First-principles data

Compound; Method; Specific surface energy [J m-2]; Clearing potential Δμ_clear [eV]; Average surface stress τ_avg [N/m]; Distance to the nearest phase boundary [eV]
aluminum in silicon (001) strained by +1.5% and exposed to hydrogen at Δμ = −0.12 eV; r2SCAN meta-GGA; 0.412; -1.07; 0.218; 0.065